(0001) Ge2O3 surface in R-3, Ge termination above 3 O by r2SCAN+rVV10 → outer atoms move out from slab middle (Ge) 0.01 Å
(111) SrCa2SnTe4 surface in P2/m, SrCa2SnTe4 termination above SrCa2SnTe4 by r2SCAN+rVV10 → outer atoms move out from slab middle (Sr) 0.00 Å, outer atoms move out from slab middle (Ca) -0.14 Å, outer atoms move out from slab middle (Sn) -0.16 Å